DFT results

rev-vdW-DF2 predicts that RhOCp adsorbed on Rh(111) has a shortest bond from adsorbate Rh to surface Rh of 2.56 angstrom, a closest O(ads)–Rh(surf) contact of 2.00 angstrom, a length of the longest Rh-C bond within the adsorbed species of 2.25 angstrom, a d_max(C-C) within the adsorbate of 1.44 angstrom and an adsorbate Rh–O bond length of 2.02 angstrom.